Calculated properties

| Formula | Space group | System | Theory | Remark | Result |
|---|---|---|---|---|---|
| monoclinic Fe2Pt2Cu3Ni3 | Pm | - | WC | - | D(E) averaged from about 0.4 eV below to about 0.4 eV above EF 1.012 states/eV per atom; spin polarization near the Fermi level -38.49 %; highest spin magnetic moment among all atomic sites 2.768 Bohr magnetons |
| rhombohedral Sc4RuInGa2 | R-3m | - | r2SCAN+SOC | - | D(E) averaged from about 0.4 eV below to about 0.4 eV above EF 0.405 states/eV per atom |
| tetragonal Si6C5Ge | P-4m2 | neutral point defect C_{Si} (site 1 of 3), 48-atom simulation cell | PBEsol+D3(BJ) | doubtful: the cells may differ in a second way, such as a distortion that only some of them made, so their differences needn't come from the stated change | D(E) averaged from about 0.4 eV below to about 0.4 eV above EF 0.100 states/eV per atom |
| hexagonal Sc5Sn3 | P63/mcm | point defect Ge_{Sn}, 1 out of 12 | DFT-LDA | - | D(E) averaged from about 0.4 eV below to about 0.4 eV above EF 0.780 states/eV per atom |
| trigonal IrGe4 | P3121 | - | BLYP | - | D(E) averaged from about 0.4 eV below to about 0.4 eV above EF 0.245 states/eV per atom |
| orthorhombic VRuPtNi | Pmmm | point defect Ti_{V}, 1 out of 8 | HSE06 hybrid DFT | - | D(E) averaged from about 0.4 eV below to about 0.4 eV above EF 0.617 states/eV per atom |
| orthorhombic TaRuPtPd | Pmmm | - | GGA-PBEsol | - | D(E) averaged from about 0.4 eV below to about 0.4 eV above EF 0.578 states/eV per atom |
| CrAg3S4 | I-42m | neutral Ag vacancy (site 1 of 2), 32-atom cell | TASK | - | D(E) averaged from about 0.4 eV below to about 0.4 eV above EF 0.373 states/eV per atom; spin polarization near the Fermi level 73.20 %; net spin magnetic moment per cell 2.999 Bohr magnetons; highest spin magnetic moment among all atomic sites 2.105 Bohr magnetons |
| Pt9CuZn2 | P4/mmm | Mg substituting for Zn, 1 in 8 | HSE06 hybrid DFT | - | D(E) averaged from about 0.4 eV below to about 0.4 eV above EF 0.604 states/eV per atom |
| tetragonal La2Ru3CoGa4 | P-4m2 | neutral point defect Vac_{Ru} (site 1 of 3), 30-atom simulation cell | HSE06 hybrid DFT | - | D(E) averaged from about 0.4 eV below to about 0.4 eV above EF 0.453 states/eV per atom |
| monoclinic TaNb3AsP3 | Cm | neutral point defect As_{Nb} (site 1 of 6), 32-atom simulation cell | HSE06 hybrid DFT | - | D(E) averaged from about 0.4 eV below to about 0.4 eV above EF 0.253 states/eV per atom |
| A15 Nb3Rh | - | point defect Sc_{Nb}, 1 out of 24 | HSE06 hybrid DFT | - | D(E) averaged from about 0.4 eV below to about 0.4 eV above EF 0.517 states/eV per atom |
| rhombohedral MnSe | R-3m | - | GGA-PBEsol | not the ground state | D(E) averaged from about 0.4 eV below to about 0.4 eV above EF 0.750 states/eV per atom; spin polarization near the Fermi level -13.76 %; highest spin magnetic moment among all atomic sites 3.868 Bohr magnetons |
| orthorhombic Ag2SnGeTe4 | Fmm2 | - | GGA-PBEsol | - | D(E) averaged from about 0.4 eV below to about 0.4 eV above EF 0.223 states/eV per atom |
| Hf4BN2 | Cmcm | - | r2SCAN meta-GGA | doubtful: the average over energy may be far from the value at the Fermi level itself, and can even change the other way | D(E) averaged from about 0.4 eV below to about 0.4 eV above EF 0.332 states/eV per atom |
| orthorhombic Sc3Ni4Ge2Si2 | Immm | - | r2SCAN meta-GGA | - | D(E) averaged from about 0.4 eV below to about 0.4 eV above EF 0.476 states/eV per atom |
| tetragonal Hf4NiAl | P4/mcc | - | r2SCAN meta-GGA | - | D(E) averaged from about 0.4 eV below to about 0.4 eV above EF 1.115 states/eV per atom |
| tetragonal Pd9Sn2Bi | P4/mmm | point defect Cd_{Sn}, 12.5% Cd-doped | r2SCAN meta-GGA | - | D(E) averaged from about 0.4 eV below to about 0.4 eV above EF 0.284 states/eV per atom |
| VW | Fd-3m | neutral C interstitial, 32-atom cell | GGA-PBEsol | - | D(E) averaged from about 0.4 eV below to about 0.4 eV above EF 0.824 states/eV per atom |
| C15 TiCo2 | Fd-3m | Ta substituting for Co, 1 in 16 | GGA-PBEsol | - | D(E) averaged from about 0.4 eV below to about 0.4 eV above EF 1.371 states/eV per atom |
| tetragonal La2Ni4GaSi3 | P-4m2 | neutral point defect Ga_{Ni} (site 2 of 3), 30-atom simulation cell | OFR2 | - | D(E) averaged from about 0.4 eV below to about 0.4 eV above EF 0.613 states/eV per atom |
| orthorhombic Sr4Mg3 | Cmmm | - | r2SCAN-L | - | D(E) averaged from about 0.4 eV below to about 0.4 eV above EF 1.083 states/eV per atom |
| monoclinic Na2MgIrO4 | P2/m | point defect Cl_{O} (6-fold site), 1 out of 16 | LAK | - | D(E) averaged from about 0.4 eV below to about 0.4 eV above EF 0.203 states/eV per atom; spin polarization near the Fermi level -63.78 %; net spin magnetic moment per cell 3.051 Bohr magnetons; highest spin magnetic moment among all atomic sites 0.690 Bohr magnetons |
| tetragonal ZrTi5C6 | P4/mmm | point defect N_{C} (site 3 of 4), 1 out of 24 | MGGAC | - | D(E) averaged from about 0.4 eV below to about 0.4 eV above EF 0.131 states/eV per atom |